First-principles data

1. α-quartz SiO2 (space group P3221), Zr on Si's site next to a vacancy of O, charge +2: DFT (r2SCAN) atoms-in-molecules (AIM) charge of one oxygen atom 3.1 Å from the defect's center -1.61 e, atoms-in-molecules (AIM) charge of one silicon atom 3.5 Å from the defect's center 3.23 e, atoms-in-molecules (AIM) charge of one silicon atom 3.9 Å from the defect's center 3.21 e, atoms-in-molecules (AIM) charge of one silicon atom 4.3 Å from the defect's center 3.23 e, atoms-in-molecules (AIM) charge of one oxygen atom 4.6 Å from the defect's center -1.61 e, atoms-in-molecules (AIM) charge of one silicon atom 4.6 Å from the defect's center 3.21 e